We ran r2SCAN on Zr2Rh (I4/mcm) (-1.5% biaxial strain in the (001) plane) and found that its lattice constant a is 6.395 Å, its lattice constant c is 5.744 Å, its density is 8.068 g/cm³, its mean distance to the nearest neighbour is 2.779 Å, its shortest distance from Rh to its first shell of neighbours is 2.779 Å and its longest distance from Rh to its first shell of neighbours is 2.872 Å. In the lab, unstrained Zr2Rh (CuAl2 type, I4/mcm) shows a = 6.49, c = 5.605 Å (reacted at 1130 C). When hexagonal CoBC (P6̄m2, #187) is calculated with PBE, the lattice constant a is 2.736 Å, the lattice constant c is 3.587 Å, the density is 5.838 g/cm³, the mean distance to the nearest neighbour is 1.850 Å, the shortest distance from Co to its first shell of neighbours is 2.390 Å and the longest distance from Co to its first shell of neighbours is 2.390 Å.